Calculated properties

r²SCAN run on CuBeGePN4 (I-4) finished: magnetic moment = 0.00 μ_B/atom
r²SCAN+rVV10 run on La5InSe4 (100) surface (I4/m) finished: surface energy σ = 0.91 J m⁻²